DFT results

C6H2Br2N2O (space group P212121) by r2SCAN+D3(BJ) => hole effective mass (harmonic mean over directions) 5.242 m₀
C4H9NO2Se (space group P-1), +0.5% uniaxial strain along [010] by rVV10 (remark: doubtful) => hole effective mass (harmonic mean over directions) 2.409 m₀
Mg3BN3 (space group P4/mmm) by LDA (remark: doubtful) => hole effective mass (harmonic mean over directions) 0.750 m₀
tetragonal ordered CuIn0.5Ga0.5S2 (space group I-42m, #121), at 6 GPa by r2SCAN => hole effective mass (harmonic mean over directions) 0.395 m₀
thortveitite-type O7V2Zn2, +5.4% shear strain between [010] and [100] by GLLB-SC => hole effective mass (harmonic mean over directions) 2.245 m₀
orthorhombic Ge2N2O (space group Cmc21, #36), -2% uniaxial strain along [010] by LDA => hole effective mass (harmonic mean over directions) 1.934 m₀, total energy per atom referenced to zero strain 2.427 meV/atom, σ (uniaxial, tension positive) -2.939 GPa
In3Ga5P5As3 (space group Pmm2) by LAK => hole effective mass (harmonic mean over directions) 0.261 m₀
monoclinic Bi3O2S4Sb (space group Cm, #8), at 1.5 GPa by r2SCAN => hole effective mass (harmonic mean over directions) 2.155 m₀